Simulation summary

the aqueous cleavage of the Si-O bond of SiH3-OH by F⁻, 3 further explicit waters, etchant at 1 mol/L, associative path
functional: PBE0-D3(BJ)/SMD//B3LYP-D4
remark: this method missed its lab check; the change with temperature is unreliable; rough, as its top isn't a saddle
log10 of the reaction rate per bond in 1/s from the Eyring equation at 80 °C with 1 M etchant: -0.2

aqueous-phase HF attack that cleaves the Y–O bond of the Y-silicate model cluster Y(OH)2(H2O)-OSi(OH)3, 3 further explicit waters, etchant at 1 mol/L, a path on which the metal first binds the new group
functional: ωB97M-V/C-PCM//B3LYP-D4
remark: this method missed its lab check; the change with temperature is unreliable; the metal has fewer neighbors than in many solids, so may react far more easily than its film; the metal may hold too few waters; ωB97M-V's barriers on metals are below measured ones; forms with a further bridge, which can be much lower, were left out
log10 of the reaction rate per bond in 1/s from the Eyring equation at 80 °C with 1 M etchant: 6.8

NH3-assisted hydrolysis of the Si–N bond in the silicon nitride cluster model Si(NH2)F2-NHSiH3 in aqueous solution, 3 further explicit waters, etchant at 1 mol/L, associative path
functional: LC-ωPBE-D3(BJ)/SMD//B3LYP-D4
remark: this method missed its lab check; the change with temperature is unreliable; ωB97M-V's Si-N barriers are far below those from measured etch rates
log10 of the reaction rate per bond in 1/s from the Eyring equation at 80 °C with 1 M etchant: 5.0

Si–N bond cleavage by F⁻ in the silicon nitride cluster model SiF3-NHSiF3 in aqueous solution, 3 further explicit waters, etchant at 1 mol/L, associative path
functional: ωB97M-V/C-PCM//B3LYP-D4
remark: this method missed its lab check; the change with temperature is unreliable; ωB97M-V's Si-N barriers are far below those from measured etch rates
log10 of the reaction rate per bond in 1/s from the Eyring equation at 80 °C with 1 M etchant: 3.9

the aqueous cleavage of the In-O bond of In(OH)2(H2O)-OZn(OH)(H2O)2 (a cluster model of an oxide of In, Ga, Zn or Sn, such as IGZO or ITO) by oxalic acid, 3 further explicit waters, etchant at 1 mol/L, a path on which the metal first binds the new group
functional: LC-ωPBE-D3(BJ)/SMD//B3LYP-D4
remark: this method missed its lab check; the change with temperature is unreliable; the metal has fewer neighbors than in many solids, so may react far more easily than its film; the metal may hold too few waters; ωB97M-V's barriers on metals are below measured ones; forms with a further bridge, which can be much lower, were left out
log10 of the reaction rate per bond in 1/s from the Eyring equation at 80 °C with 1 M etchant: 5.9

cleavage of the Si–O bond in Si(OSiH3)(CH3)2-OSiH3, a molecular model of low-k organosilicate glass, by aqueous H3PO4 + H3O⁺, 3 further explicit waters, etchant at 1 mol/L, its parts already together, associative path
functional: r2SCAN-D4/SMD//B3LYP-D4
remark: this method missed its lab check; the change with temperature is unreliable
log10(k_Eyring/s⁻¹) per bond at 80 °C with 1 mol/L pre-associated etchant: -1.7
log10(k_Eyring/s⁻¹) per bond at 160 °C with 1 mol/L pre-associated etchant: -0.8

cleavage of the Si–C bond of Si(OSiH3)(OH)2–CH3, a molecular model of a low-κ organosilicate dielectric, by a pair of HF molecules in water, 3 further explicit waters, etchant at 1 mol/L, its parts already together, associative path
functional: ωB97M-V/C-PCM//B3LYP-D4
remark: this method missed its lab check; the change with temperature is unreliable
log10(k_Eyring/s⁻¹) per bond at 80 °C with 1 mol/L pre-associated etchant: -15.6

Al-O bond scission in Al(OH)2(H2O)-OSi(OH)3 (Al silicate cluster model) by aqueous HF in the presence of H3O⁺, 3 further explicit waters, etchant at 1 mol/L, its parts already together, a path on which the metal first binds the new group
functional: DLPNO-CCSD(T)/CBS//B3LYP-D4 plus ωB97M-V/SMD solvation
remark: this method missed its lab check; the change with temperature is unreliable; the metal has fewer neighbors than in many solids, so may react far more easily than its film; the metal may hold too few waters; ωB97M-V's barriers on metals are below measured ones; forms with a further bridge, which can be much lower, were left out
log10(k_Eyring/s⁻¹) per bond at 80 °C with 1 mol/L pre-associated etchant: 2.3

aqueous cleavage of the Si-O bond of Si(OSi(OH)3)2F-OSi(OH)3 (a cluster model of SiO2) by OH⁻, 3 further explicit waters, etchant at 1 mol/L, associative path
functional: LC-ωPBE-D3(BJ)/SMD//B3LYP-D4
remark: this method missed its lab check; the change with temperature is unreliable; rough, as its top isn't a saddle
log10 of the reaction rate per bond in 1/s from the Eyring equation at 80 °C with 1 M etchant: 4.3

silicon cluster SiH(SiH3)2-H: Si-H cleavage by aqueous OH⁻ with N(CH3)4⁺, 3 further explicit waters, etchant at 1 mol/L, its parts already together, associative path
functional: r2SCAN-D4/SMD//B3LYP-D4
remark: this method missed its lab check; the change with temperature is unreliable; rough, as its top isn't a saddle
log10(k_Eyring/s⁻¹) per bond at 80 °C with 1 mol/L pre-associated etchant: 1.2

aqueous cleavage of the Si-C bond of Si(OH)2-CH2 in the ring Si(OH)2CH2(SiH2CH2) (a cluster model of SiC or SiCO) by acid hydrolysis with H3O⁺, 3 further explicit waters, etchant at 1 mol/L, direct path with no adduct
functional: ωB97M-V/C-PCM//B3LYP-D4
remark: this method missed its lab check; the change with temperature is unreliable; probably too high, as the hydronium must stay beside the bond
log10 of the reaction rate per bond in 1/s from the Eyring equation at 80 °C with 1 M etchant: -5.3
log10 of the reaction rate per bond in 1/s from the Eyring equation at 160 °C with 1 M etchant: -3.7

Si–N bond cleavage in water of the SiON model cluster Si(OSiH3)3–NHSiH3 by HF2⁻ accompanied by NH4⁺, 3 further explicit waters, etchant at 1 mol/L, its parts already together, associative path
functional: r2SCAN-D4/SMD//B3LYP-D4
remark: this method missed its lab check; the change with temperature is unreliable; ωB97M-V's Si-N barriers are far below those from measured etch rates
log10(k_Eyring/s⁻¹) per bond at 80 °C with 1 mol/L pre-associated etchant: 4.3

cleavage of the Si–N bond of the silicon nitride cluster model Si(NH2)2(OH)-NHSiH3 by HF in aqueous solution, 1 further explicit water, etchant at 1 mol/L, associative path
functional: r2SCAN-D4/SMD//B3LYP-D4
remark: this method missed its lab check; the change with temperature is unreliable; probably overstates the barrier, as another protonated group would leave first; ωB97M-V's Si-N barriers are far below those from measured etch rates
log10 of the reaction rate per bond in 1/s from the Eyring equation at 80 °C with 1 M etchant: 3.2

the aqueous cleavage of the Ge-Ge bond of Ge(OH)3-GeH3 (a cluster model of germanium) by F⁻ with NH4⁺, 3 further explicit waters, etchant at 1 mol/L, its parts already together, associative path
functional: r2SCAN-D4/SMD//B3LYP-D4
remark: this method missed its lab check; the change with temperature is unreliable; ωB97M-V's barriers for Ge and SiGe are far above those from measured etch rates
log10(k_Eyring/s⁻¹) per bond at 80 °C with 1 mol/L pre-associated etchant: -6.7

H3O⁺-assisted hydrolysis of Si(OH)2F–OSi(OH)3 (a cluster mimicking SiO2) at the Si–O bond in water, 4 further explicit waters, etchant at 1 mol/L, associative path
functional: LC-ωPBE-D3(BJ)/SMD//B3LYP-D4
remark: this method missed its lab check; the change with temperature is unreliable; probably too high, as the hydronium must stay beside the bond
log10 of the reaction rate per bond in 1/s from the Eyring equation at 80 °C with 1 M etchant: 0.9
log10 of the reaction rate per bond in 1/s from the Eyring equation at 160 °C with 1 M etchant: 0.9

aqueous cleavage of the Si-N bond of Si(SiH3)(NH2)2-NHSiH3 (a cluster model of silicon-rich nitride) by water (helped by H3PO4), 3 further explicit waters, etchant at 1 mol/L, associative path
functional: ωB97M-V/C-PCM//B3LYP-D4
remark: this method missed its lab check; the change with temperature is unreliable; probably overstates the barrier, as another protonated group would leave first; another of the molecules may react from a side branch more easily; ωB97M-V's Si-N barriers are far below those from measured etch rates
log10 of the reaction rate per bond in 1/s from the Eyring equation at 80 °C with 1 M etchant: 5.0

aqueous reaction in which a water molecule cleaves the B-O bond of B(OH)2-OSi(OH)3 (model cluster for borosilicate glass), 4 further explicit waters, in pure water, associative path
functional: LC-ωPBE-D3(BJ)/SMD//B3LYP-D4
remark: this method missed its lab check; the change with temperature is unreliable
log10 of the pseudo-first-order Eyring rate constant per bond in s⁻¹ at 80 °C in pure water: 3.4
log10 of the pseudo-first-order Eyring rate constant per bond in s⁻¹ at 160 °C in pure water: 3.2

the aqueous cleavage of the Sc-N bond of ScF2(H2O)-NHSc(OH)2(H2O) (a cluster model of ScN) by F⁻, 3 further explicit waters, etchant at 1 mol/L, a path on which the metal first binds the new group
functional: ωB97M-V/C-PCM//B3LYP-D4
remark: this method missed its lab check; the change with temperature is unreliable; the metal has fewer neighbors than in many solids, so may react far more easily than its film; the metal may hold too few waters; ωB97M-V's barriers on metals are below measured ones; forms with a further bridge, which can be much lower, were left out
log10 of the reaction rate per bond in 1/s from the Eyring equation at 80 °C with 1 M etchant: 5.3

the aqueous oxidation of the Ge-Si bond of GeH(OH)2-SiH3 (a cluster model of SiGe) by H2O2 with F⁻, 3 further explicit waters, etchant at 1 mol/L, its parts already together, multistep oxidation
functional: ωB97M-V/C-PCM//B3LYP-D4
remark: this method missed its lab check; the change with temperature is unreliable; ωB97M-V's barriers for Ge and SiGe are far above those from measured etch rates
log10(k_Eyring/s⁻¹) per bond at 80 °C with 1 mol/L pre-associated etchant: 2.9

aqueous Sc-O scission with HF as the etching species (ScCl2(H2O)-OSc(OH)2(H2O) cluster for Sc2O3), 3 further explicit waters, etchant at 1 mol/L, a path on which the metal first binds the new group
functional: ωB97M-V/C-PCM//B3LYP-D4
remark: this method missed its lab check; the change with temperature is unreliable; the metal has fewer neighbors than in many solids, so may react far more easily than its film; the metal may hold too few waters; ωB97M-V's barriers on metals are below measured ones; forms with a further bridge, which can be much lower, were left out
log10 of the reaction rate per bond in 1/s from the Eyring equation at 80 °C with 1 M etchant: 3.2

aqueous cleavage of the Si-Si bond of SiH(OSiH3)(SiH3)-SiH3 (a cluster model of silicon's native oxide) by HF2⁻ with NH4⁺, 3 further explicit waters, etchant at 1 mol/L, its parts already together, associative path
functional: LC-ωPBE-D3(BJ)/SMD//B3LYP-D4
remark: this method missed its lab check; the change with temperature is unreliable; B3LYP-D4 and ωB97M-V disagree, so the saddle may be misplaced
log10(k_Eyring/s⁻¹) per bond at 80 °C with 1 mol/L pre-associated etchant: -2.9

aqueous-phase oxidation of the germanium–silicon bond in GeH2(OH)-SiH3 (a model cluster for SiGe) using H2O2 as the oxidant along with HCl, 3 further explicit waters, etchant at 1 mol/L, its parts already together, multistep oxidation
functional: ωB97M-V/C-PCM//B3LYP-D4
remark: this method missed its lab check; the change with temperature is unreliable; ωB97M-V's barriers for Ge and SiGe are far above those from measured etch rates
log10(k_Eyring/s⁻¹) per bond at 80 °C with 1 mol/L pre-associated etchant: -0.5

Hf–O bond-breaking step in the wet etching of HfO2 (modeled by the Hf(OH)3-OHf(OH)3 cluster) by aqueous HO2⁻ with retention of the etchant's O–O bond, 3 further explicit waters, etchant at 1 mol/L, a path on which the metal first binds the new group
functional: r2SCAN-D4/SMD//B3LYP-D4
remark: this method missed its lab check; the change with temperature is unreliable; the metal has fewer neighbors than in many solids, so may react far more easily than its film; the metal may hold too few waters; ωB97M-V's barriers on metals are below measured ones; forms with a further bridge, which can be much lower, were left out
log10 of the reaction rate per bond in 1/s from the Eyring equation at 80 °C with 1 M etchant: 6.8

the aqueous cleavage of the Si-O bond of Si(OH)2F-OSi(OH)3 (a cluster model of SiO2) by H3PO4, 1 further explicit water, etchant at 1 mol/L, associative path
functional: PBE0-D3(BJ)/SMD//B3LYP-D4
remark: this method missed its lab check; the change with temperature is unreliable
log10 of the reaction rate per bond in 1/s from the Eyring equation at 80 °C with 1 M etchant: 3.4
log10 of the reaction rate per bond in 1/s from the Eyring equation at 160 °C with 1 M etchant: 3.2

aqueous WO2(OH)-OWO2OH + HF2⁻ reaction (W–O cleavage, WO3 cluster model), 6 further explicit waters, etchant at 1 mol/L, a path on which the metal first binds the new group
functional: LC-ωPBE-D3(BJ)/SMD//B3LYP-D4
remark: this method missed its lab check; the change with temperature is unreliable; the metal has fewer neighbors than in many solids, so may react far more easily than its film; the metal may hold too few waters; ωB97M-V's barriers on metals are below measured ones; forms with a further bridge, which can be much lower, were left out
log10 of the reaction rate per bond in 1/s from the Eyring equation at 80 °C with 1 M etchant: 5.1

wet-etch cleavage of the Ge–O bond of Ge(GeH3)2(OH)–OGeH3 (Ge native-oxide cluster model) by HF(aq), 3 further explicit waters, etchant at 1 mol/L, associative path
functional: PBE0-D3(BJ)/SMD//B3LYP-D4
remark: this method missed its lab check; the change with temperature is unreliable
log10 of the reaction rate per bond in 1/s from the Eyring equation at 80 °C with 1 M etchant: 3.5

water-induced Si–O bond scission in aqueous Si(OH)2F-OSi(OH)3 (a molecular model of SiO2), 1 further explicit water, in pure water, associative path
functional: r2SCAN-D4/SMD//B3LYP-D4
remark: this method missed its lab check; the change with temperature is unreliable
log10 of the pseudo-first-order Eyring rate constant per bond in s⁻¹ at 80 °C in pure water: 1.6
log10 of the pseudo-first-order Eyring rate constant per bond in s⁻¹ at 160 °C in pure water: 1.9

In-P scission by HOAc (aqueous, InP modeled as the cluster In(OH)2(H2O)-PH2), 3 further explicit waters, etchant at 1 mol/L, a path on which the metal first binds the new group
functional: LC-ωPBE-D3(BJ)/SMD//B3LYP-D4
remark: this method missed its lab check; the change with temperature is unreliable; the metal has fewer neighbors than in many solids, so may react far more easily than its film; the metal may hold too few waters; ωB97M-V's barriers on metals are below measured ones
log10 of the reaction rate per bond in 1/s from the Eyring equation at 80 °C with 1 M etchant: 0.0

the aqueous cleavage of the Sc-O bond of ScF2(H2O)-OSc(OH)2(H2O) (a cluster model of Sc2O3) by acid hydrolysis with H3O⁺, 3 further explicit waters, etchant at 1 mol/L, hydrolysis
functional: ωB97M-V/C-PCM//B3LYP-D4
remark: this method missed its lab check; the change with temperature is unreliable; the metal has fewer neighbors than in many solids, so may react far more easily than its film; the metal may hold too few waters; ωB97M-V's barriers on metals are below measured ones; forms with a further bridge, which can be much lower, were left out
log10 of the reaction rate per bond in 1/s from the Eyring equation at 80 °C with 1 M etchant: 3.9
log10 of the reaction rate per bond in 1/s from the Eyring equation at 160 °C with 1 M etchant: 5.5

Sn-O bond-breaking step in wet etching of a tin-oxo resist by aqueous HCl (cluster model Sn(OH)3-OSn(OH)2CH3), 3 further explicit waters, etchant at 1 mol/L, its parts already together, a path on which the metal first binds the new group
functional: ωB97M-V/C-PCM//B3LYP-D4
remark: this method missed its lab check; the change with temperature is unreliable; the metal has fewer neighbors than in many solids, so may react far more easily than its film; the metal may hold too few waters; ωB97M-V's barriers on metals are below measured ones; forms with a further bridge, which can be much lower, were left out
log10(k_Eyring/s⁻¹) per bond at 80 °C with 1 mol/L pre-associated etchant: 7.6

aqueous Sn(OH)2F-OSn(OH)3 + HF2⁻ reaction (Sn–O cleavage, SnO2 cluster model), 3 further explicit waters, etchant at 1 mol/L, a path on which the metal first binds the new group
functional: ωB97M-V/C-PCM//B3LYP-D4
remark: this method missed its lab check; the change with temperature is unreliable; the metal has fewer neighbors than in many solids, so may react far more easily than its film; the metal may hold too few waters; ωB97M-V's barriers on metals are below measured ones; forms with a further bridge, which can be much lower, were left out
log10 of the reaction rate per bond in 1/s from the Eyring equation at 80 °C with 1 M etchant: 1.5

H3O⁺-assisted hydrolysis of AlCl2(H2O)–NHAl(OH)2(H2O) (a cluster mimicking AlN) at the Al–N bond in water, 3 further explicit waters, etchant at 1 mol/L, hydrolysis
functional: PBE0-D3(BJ)/SMD//B3LYP-D4
remark: this method missed its lab check; the change with temperature is unreliable; the metal has fewer neighbors than in many solids, so may react far more easily than its film; the metal may hold too few waters; ωB97M-V's barriers on metals are below measured ones; forms with a further bridge, which can be much lower, were left out
log10 of the reaction rate per bond in 1/s from the Eyring equation at 80 °C with 1 M etchant: 4.8
log10 of the reaction rate per bond in 1/s from the Eyring equation at 160 °C with 1 M etchant: 5.1